initially bare 4H-SiC(11-20) after adsorption of 22.4 O per nm², reaction O(g) → O(surface), 1.07 nm² surface cell | HSE06//r²SCAN+rVV10 (remark: r2SCAN+rVV10 missed its lab check on metals; a lower structure may exist; a rebuilt layer, which a real surface needn't reach) | avg. reaction energy, zero to current coverage -6.18 eV
surface reaction CF2C(O)O_ads → CF2_ads + CO2_ads over Rh(100) | rev-vdW-DF2 (remark: this method missed its lab check) | intrinsic activation energy of the surface step, from the adsorbed reactant 0.87 eV
theta-Al2O3 (C2/m), Hf_Al-V_Al associate, charge -1, spin 1/2, on the Al site with 4 O at a mean 1.77 Å and the Al site with 6 O at a mean 1.93 Å, about Cs symmetry, nucleus: Hf with 6 O at 1.98 to 2.17 Å, part of the defect, 6.58 Å from the atom with the most spin | DD-PBE0 on HSE06 geometries (remark: the isotropic part lacks core polarization) | isotropic hyperfine coupling constant of ¹⁷⁷Hf -0.02 MHz | ¹⁷⁷Hf anisotropic hyperfine parameter b (A∥ = a + 2b) 0.01 MHz
amorphous In-Ga-Zn oxide (In:Ga:Zn = 3:1:1), O atom (bonded to 4 In; 3.06 Å from the defect) at interstitial H (charge -1; as a hydroxyl; nearest metals Ga at 2.5 Å, In at 2.6 Å, In at 2.6 Å, Ga at 2.6 Å and In at 3.1 Å) | LAK on r²SCAN geometries (remark: such values missed their lab check; a learned potential made the glass; metals trap two of the electrons, and in HSE06 such forms are almost never as stable as charge +1) | ¹⁷O quadrupole coupling C_Q (eQV_zz/h) 1.40 MHz
amorphous ternary oxide containing indium and gallium in a mole ratio of 1 to 5, O atom (bonded to 3 Ga at 1.86 to 1.91 Å), sample 5, generated by quenching, no defect introduced | r2SCAN (remark: such values missed their lab check; a learned potential made the glass) | ¹⁷O quadrupole coupling C_Q (eQV_zz/h) 5.53 MHz | EFG asymmetry parameter η 0.43
Si, Ge_Si-Si_i associate, total magnetic moment 1 μB for q = +1 and 0 μB for q = 0, metastable configuration at q = 0 | r2SCAN (remark: one charge is never the lowest (negative U); it has rearranged away from the named sites; the carrier changes its orbital on the way; one vibration describes it poorly; from an extrapolated curve; such barriers missed their lab check, and real ones can be far lower) | classical electron capture barrier at charge +1 from the configuration coordinate diagram 0.07 eV | hole capture barrier Eb (classical, CCD, initial charge state q = 0) 0.00 eV
α-Ga2O3 (R-3c), As_O, chemical potentials referenced to the elemental phases | HSE06 (remark: an unsure finite-size correction; not checked against measurements) | E_f(q = +7, EF = E_VBM) -6.66 eV
excess Re atom in non-crystalline Ru70Ta30, atom relaxed after insertion at the largest voids, unweighted mean over sites | RPBE on r²SCAN geometries (remark: the same calculation in r2SCAN missed its lab check; a learned potential made the glass; single hops understate the barrier to diffusion) | lowest barrier for a single hop 1.53 eV